- Y3Sc5N8 [Cm], C substituting for N (site 4 of 8), 1 in 16: vdW-DF3-opt1 (remark: doubtful: it includes the strain energy of another functional's geometry) ΔE_sub 4.2 eV